Calculated properties

gaseous AsH2Br (name: bromoarsine) was studied in binary-encounter-Bethe (BEB) theory on G0W0 levels//ωB97X-D3(BJ) (remark: not checked against measurements), where its electron-impact ionization rate coefficient (Maxwellian electrons, kT = 2 eV) equals 3.4e-16 m³/s, its electron-impact ionization rate coefficient (Maxwellian electrons, kT = 3 eV) equals 2.7e-15 m³/s, its electron-impact ionization rate coefficient (Maxwellian electrons, kT = 5 eV) equals 1.7e-14 m³/s and its electron-impact ionization rate coefficient (Maxwellian electrons, kT = 10 eV) equals 7.8e-14 m³/s.
Within r²SCAN ΔSCF on r²SCAN+rVV10 geometries, an O atom (bonded to H and C, and to La of the surface) of intact adsorbed acetic acid on clean h-La$_{2}$O$_{3}$(0001) surface (coverage 0.83 per nm²) (remark: not checked against measurements; at best metastable, as a reacted form is lower; a little less sure, as it converged slowly) is found to have a core-level O 1s binding-energy shift (relative to O bonded to H and C in gaseous AcOH) of -3.19 eV and a final-state (screening) part of the O 1s shift (relative to O bonded to H and C in gaseous AcOH) of -1.90 eV.
A silicon interstitial in diamond cubic silicon in Fd$\bar{3}$m (net spin 1 μB at charge +1 and 0 μB at charge 0, in a metastable form at charge 0) was studied in HISS (remark: one charge is never the lowest (negative U); such values missed their lab check), where its relaxation energy (charge +1, from the geometry of charge 0) equals 0.45 eV and its relaxation energy (charge 0, from the geometry of charge +1) equals 0.23 eV.
the protolytic ligand substitution of Al(CH$_{3}$)$_{2}$Cl(g) with (CH$_{3}$)$_{3}$CNH$_{2}$(g) that produces Al((CH$_{3}$)$_{3}$CNH)(CH$_{3}$)Cl(g) and releases CH$_{4}$(g) was studied in PBE0-D3(BJ)//ωB97X-D3(BJ) (remark: the same calculation in ωB97M-V missed its lab check on activation energies), where its activation enthalpy at 298 K (from separated reactants, singlet path) equals -2.0 kJ/mol.
An F atom (in CHF; bonded to C) of reacted CHF3 (split into CHF (on N) and 2 × F (on Si)) on pristine β-Si$_{3}$N$_{4}$(0001) (coverage 0.67 per nm²) was studied in PBEsol ΔSCF on r²SCAN+rVV10 geometries (remark: not checked against measurements; the surface is metastable, as it has a lower form; other products may be lower; less sure, as electrons probably drifted into a level that the hole pulls down), where its core-level F 1s binding-energy shift (relative to F bonded to C in gaseous CHF3) equals -0.79 eV.
The ligand transfer O* + TiF4 → O-TiF3* + F*, which hands F to a top Sn atom (originally bonded to 5 O) on SnO$_{2}$ (rutile, P4₂/mnm, clean (110) surface) (1.29 nm² cell) was studied in ωB97M-V//r²SCAN+rVV10 (remark: not checked against measurements; a higher saddle may lie on the way; sensitive to the slab's thickness; the saddle may be that of another motion), where its activation barrier (from the adsorbed state) equals 0.33 eV, its transition-state energy (relative to the separated reactants) equals -1.92 eV, its reverse barrier equals 0.29 eV and its overall barrier (largest rise from any state to a later one) equals 0.33 eV.
SiCN etching by aqueous HF$_{2}$⁻ plus NH$_{4}$⁺ (cluster Si(CH$_{2}$SiH$_{3}$)(OH)$_{2}$-NHSiH$_{3}$, Si-N bond broken) (3 further explicit waters, etchant at 1 mol/L, its parts already together, associative path) was studied in ωB97M-V/C-PCM//B3LYP-D4 (remark: this method missed its lab check), where its Gibbs energy of the reactant complex relative to the separated reactants (25 °C) equals 13.5 kJ/mol, its Gibbs energy of the first transition state relative to the separated reactants (Si-F forms, 25 °C) equals 68.5 kJ/mol, its Gibbs energy of the intermediate relative to the separated reactants (adduct, 25 °C) equals 16.3 kJ/mol, its Gibbs energy of the second transition state relative to the separated reactants (Si-N breaks, 25 °C) equals 12.9 kJ/mol and its Gibbs energy of the product complex relative to the separated reactants (25 °C) equals -22.7 kJ/mol.
Within HSE06 ΔSCF on r²SCAN+rVV10 geometries, a surface C atom (bonded to 3 C, and to O of the adsorbate; 0.1 Å above the adsorbate-free surface's top heavy atom) beside intact adsorbed MoO2Cl2 on (2×1)-reconstructed bare diamond(100) surface with unbuckled dimers (coverage 0.99 per nm²) (remark: its lab check passed, but had no case like this; partly dissociated, with a bond stretched by over 18%) is found to have a core-level C 1s binding energy (from the vacuum level of the adsorbate-free surface, calibrated to one measured line) of 292.26 eV and a core-level C 1s binding-energy shift (relative to the substrate's own line) of 1.26 eV.
Within r²SCAN molecular dynamics, the nitrogen recoil atom in BN (boron nitride) in F$\bar{4}$3m (bonded to 4 B, 184-atom cell at 0 K, kicked along [0.75 0.4 1], 54° from pointing at a bonded neighbour, on a line that passes 0.9 Å from the N atom 2.4 Å ahead, one trajectory after a recoil of 32.6 eV) is found to have a distance of the struck atom from its site (at 27.35 fs) of 2.73 Å, a distance of the struck atom from its site (at 38.51 fs) of 2.71 Å, a distance of the struck atom from its site (at 58.91 fs) of 2.09 Å, a distance of the struck atom from its site (at 86.69 fs) of 1.92 Å and a distance of the struck atom from its site (at 130.15 fs) of 2.34 Å.
Within r²SCAN, a Ga atom (bonded to 4 O; 3.32 Å from the defect) at interstitial H (charge -1; as a hydroxyl; nearest metals Ga at 2.5 Å, Ga at 2.5 Å, Ga at 2.7 Å, Ga at 3.2 Å and Ga at 3.2 Å) in am-Ga$_{2}$O$_{3}$ (remark: such values missed their lab check; a learned potential made the glass; metals trap two of the electrons) is found to have a quadrupole coupling C_Q of ⁷¹Ga of -11.6 MHz and a field-gradient asymmetry η of 0.11.
Within rev-vdW-DF2//r²SCAN+rVV10, the etch step *PdF + *F → PdF2(g) (the Pd is an adatom, and takes F from the terrace) on Pd(111) with a terrace F coverage of 1.0 nm⁻² (1.05 nm² cell) (remark: not checked against measurements; its electronic state is in doubt; the saddle may be that of another motion) is found to have an activation barrier of 0.00 eV and a reverse barrier (from the adsorbed products) of 0.78 eV.
Nb incorporated at one Ru lattice site in the surface plane of RuAl(110) with mixed Al–Ru termination was studied in rev-vdW-DF2, where its height of Nb above the clean surface's top atoms equals -0.18 Å, its displacement of Nb from the lattice site equals 0.16 Å, its distance from Nb to the nearest Ru equals 2.58 Å, its distance from Nb to the nearest Al equals 2.68 Å, its Bader charge of Nb equals 0.61 e and its largest displacement of a host atom equals 0.28 Å.
Within DD-r²SCAN, substitutional magnesium on the silicon site paired with substitutional nitrogen on the carbon site in 4H-silicon carbide (in its lowest form at each charge) (remark: not checked against measurements) is found to have a lowest principal value of the elastic dipole (positive if it expands the crystal) (charge -1, Fermi level at the valence band top) of 5.2 eV, a middle principal value of the elastic dipole (positive if it expands the crystal) (charge -1, Fermi level at the valence band top) of 6.1 eV and a highest principal value of the elastic dipole (positive if it expands the crystal) (charge -1, Fermi level at the valence band top) of 8.0 eV.
Within optB86b-vdW on r²SCAN geometries, substitutional osmium on the silicon site in MoSi$_{2}$ (molybdenum disilicide) in I4/mmm (remark: not checked against measurements; may not be converged with the cell's size) is found to have a solution energy (against bulk Os and bulk Si) of 3.85 eV.
Within r²SCAN+rVV10, Ba-doped tetragonal (P42/nmc) Hf$_{0.5}$Zr$_{0.5}$O$_{2}$ with Ba on 3.12% of cation sites and compensating vacancies on 1.56% of O sites (clamped to the polar phase's (111) plane at -1% biaxial strain, in its own lowest orientation, one quasi-random Zr16Hf15BaO63 cell) (remark: this method missed its lab check; the tetragonal cell is distorted, and is tetragonal only on average) is found to have an energy relative to the polar Pca21 film of 34.4 meV per formula unit.
An O atom (bonded to 3 Ga and 1 Zn; 2.87 Å from the defect) at interstitial H (charge +1; as a hydroxyl; nearest metals Zn at 2.2 Å, Zn at 2.5 Å, Ga at 2.7 Å, Zn at 2.7 Å and Ga at 2.8 Å) in amorphous Ga-Zn-O with Ga:Zn = 1:1 was studied in r²SCAN (remark: not checked against measurements; a learned potential made the glass; includes a lasting rearrangement of the glass; without the cell's charged background, about 0.2 eV higher per unit of positive charge; with the core hole its sign may differ), where its initial-state O 1s binding-energy shift (relative to its element's mean in the defect-free film) equals 1.15 eV and its initial-state O 1s binding-energy shift (relative to the same atom without the defect) equals -0.10 eV.
the gas-phase proton-transfer reaction MoO$_{2}$Br$_{2}$ + CH$_{3}$SH → MoO$_{2}$(CH$_{3}$S)Br + HBr was studied in r²SCAN-D4//ωB97X-D3(BJ) (remark: the same calculation in ωB97M-V missed its lab check on transition metals' reaction enthalpies), where its reaction enthalpy at 298 K equals 20.7 kJ/mol.
Within PBE0-D3(BJ) on r²SCAN+rVV10 geometries, one NH3 molecule in x = 1.75 composition of a-SiOₓ modeled by Si$_{40}$O$_{70}$ (at one cell's lowest site, centred 2.69 Å from the nearest atom of the undisturbed glass, closest contact N to Si 2.46 Å) (remark: not checked against measurements; the glass is a bond-switching model) is found to have a solution energy (from the free gas, negative if bound) of -0.68 eV.
the reaction Hf(CH3)Cp2* → HfCp2* + CH3* on Si-terminated HfSi(210) (axes b < c < a) was studied in harmonic transition-state theory on r²SCAN+rVV10//rev-vdW-DF2 (remark: the same calculation in rev-vdW-DF2 missed its lab check on barriers), where its log10 of the forward rate constant in s⁻¹ (200 °C) equals 1.9, its log10 of the forward rate constant in s⁻¹ (300 °C) equals 4.0, its log10 of the forward rate constant in s⁻¹ (400 °C) equals 5.4 and its log10 of the backward rate constant in s⁻¹ (300 °C, per site at unit coverages) equals 11.5.
a polar orthorhombic Hf$_{0.5}$Zr$_{0.5}$O$_{2}$(001) thin film (space group Pca2_1) with copper (001) top and bottom electrodes shorted together (8 cation planes thick, ordered alloy, fcc Cu strained to fit the film, abrupt single-domain model, polarization counted from cubic fluorite) was studied in r²SCAN+rVV10 (remark: the same calculation in HSE06 missed its lab check), where its electron barrier (interface that the polarization points away from) equals 1.76 eV, its electron barrier (interface that the polarization points toward) equals 2.12 eV, its hole barrier (interface that the polarization points away from) equals 2.84 eV and its hole barrier (interface that the polarization points toward) equals 2.48 eV.
Substitutional erbium on the gallium site in AlGa$_{3}$P$_{4}$ in P$\bar{4}$3m (an ordered alloy) was studied in DD-RSH-CAM, where its only stable charge equals 0.00 e.
Within RPBE, diffusion of the Si vacancy along the coincidence interface of Si-terminated CoSi2(111) with Ti(0001) (matched at 7:12 surface cells, rotated by 10.9°, Ti strained by -2.2% and -2.2%) (remark: the same calculation in r2SCAN missed its lab check; an idealized interface; metastable, as the host can rebuild around the defect; not relaxed in its magnetic state; the interface was relaxed in a higher electronic state) is found to have a migration barrier (along [-101]) of 1.35 eV, a migration barrier (along [1-21]) of 1.35 eV, a migration barrier in the easiest direction minus the bulk's of -0.29 eV and a migration barrier in the easiest direction minus the bulk's, plus the segregation energy of -0.79 eV.
The reaction O(surface) + 2 HCl(g) → 2 Cl(surface) + H2O(g) on initially bare Cu2O(111), after replacing 7.3 O per nm² by 2 Cl each (1.24 nm² cell) was studied in rev-vdW-DF2//r²SCAN+rVV10 (remark: not checked against measurements; a rebuilt layer, which a real surface needn't reach), where its mean reaction energy (from zero up to this coverage) equals -1.80 eV and its mean reaction energy (from 4.8 per nm² up to this coverage) equals -1.10 eV.
Within HSE06, substitutional barium on the hafnium site paired with substitutional niobium on the hafnium site in m-hafnia (in its lowest form at each charge) (remark: not checked against measurements) is found to have a lowest principal value of the elastic dipole (positive if it expands the crystal) (charge -1, Fermi level at the valence band top) of 13.4 eV, a middle principal value of the elastic dipole (positive if it expands the crystal) (charge -1, Fermi level at the valence band top) of 23.0 eV and a highest principal value of the elastic dipole (positive if it expands the crystal) (charge -1, Fermi level at the valence band top) of 31.1 eV.
The silicon recoil atom in Si$_{2}$N$_{2}$O (disilicon dinitride oxide) (sinoite structure, axes c < b < a, bonded to 3 N and 1 O, 200-atom cell at 0 K, kicked along [0.15 0.22 -1], 48° from pointing at a bonded neighbour, on a line that passes 0.8 Å from the N atom 3.1 Å ahead, one trajectory after a recoil of 61.6 eV) was studied in r²SCAN molecular dynamics, where its potential energy over the perfect crystal's (at 413.06 fs) equals 21.95 eV and its potential energy over the perfect crystal's (at 620.26 fs) equals 13.17 eV.
an isolated Al adatom on Au(111) under 1.5% biaxial tensile strain was studied in transition-state theory on r²SCAN+rVV10 (remark: not checked against measurements; the adatom is metastable, as it's lower once it enters or rearranges the surface), where its rate per path of hopping in the easiest direction (25 °C) equals 1.5e+11 s⁻¹.
Within HSE06, an H atom at an interstitial site inside a suspended 1T-HfSe$_{2}$ monolayer (remark: the same atoms are lower as another defect; a carrier spreads over the cell; such sites, shapes and spins missed their lab check) is found to have a net spin moment (charge 0) of 1 μB, a distance from the H atom to its nearest neighbour, Hf (charge 0) of 2.06 Å and a Bader charge of the H atom (charge 0) of -0.53 e.
initially clean bixbyite Y$_{2}$O$_{3}$(111) after adsorption of 1.5 HBr/nm² (1.94 nm² cell) was studied in r²SCAN+rVV10, where its mean Bader charge before the modification (surface O bonded to 1 H of the added atoms) equals -1.44 e, its mean Bader charge after the modification (surface O bonded to 1 H of the added atoms) equals -1.36 e, its mean length of the intact back bonds to Y before the modification (surface O bonded to 1 H of the added atoms) equals 2.198 Å and its mean length of the intact back bonds to Y after the modification (surface O bonded to 1 H of the added atoms) equals 2.413 Å.
Within r²SCAN, wurtzite ZnO with Na on 8.33% of the cation sites and B on 8.33% of the cation sites (stress-free, one quasi-random Zn40Na4B4O48 cell) (remark: not checked against measurements) is found to have an electromechanical coupling kt² of 10.6 %.
Ge impurity in ZrC (zirconium monocarbide) in Fm$\bar{3}$m (rich limits set by the pure elements or spontaneous vacancies, ignoring other compounds) was studied in RPBE on r²SCAN geometries (remark: not checked against measurements), where its equilibrium activation energy of diffusion as an interstitial, from its most stable site (Zr-rich) equals 6.64 eV and its equilibrium activation energy of diffusion as an interstitial, from its most stable site (C-rich) equals 5.77 eV.
A C atom (in C12H21O5Ti; bonded to 3 H and O; one of 2 alike) of the adsorbed product of the step O-Ti(C5Me5)(OMe)2* + O3 → O-Ti(OMe)2(C5Me5O3)* (earlier: Ti(C5Me5)(OMe)3 binds at O-H and loses OMe as MeOH) on α-cristobalite SiO2(101) with 4.9 single silanols per nm² (coverage 0.61 per nm²) was studied in HSE06 ΔSCF on r²SCAN+rVV10 geometries (remark: its lab check passed, but had no case like this; the product may have lower forms), where its core-level C 1s binding energy (from the vacuum level of the adsorbate-free surface, calibrated to one measured line) equals 291.88 eV.
Ru diffusion along the coincidence-site-lattice interface between Rh(111) and Ta-terminated WC-structured TaN(0001) (matched at 16:13 surface cells, rotated by 13.9°, TaN strained by 1.5% and 1.5%) was studied in GGA-PBEsol (remark: the same calculation in r2SCAN missed its lab check; an idealized interface; not relaxed in its magnetic state), where its activation energy in the easiest direction minus the bulk's equals -1.12 eV and its activation energy in the easiest direction minus the bulk's, plus the segregation energy equals -1.06 eV.